RuAl2 (I4/mmm) by r²SCAN => bulk modulus 185 GPa
ordered AgI0.75Cl0.25 (Pm-3m) by LDA => bulk modulus 58 GPa
TiRu2RhAl2 (Cmmm) by MACE-MPA-0 (machine-learned potential) => bulk modulus 223 GPa
Ca3AsBrCl2 (P4/mmm) by PBEsol => bulk modulus 40 GPa